Simulation summary

When WMoSe3S [P3m1] is calculated with PBE+D3(BJ), the volume is 19.1 Å³/atom.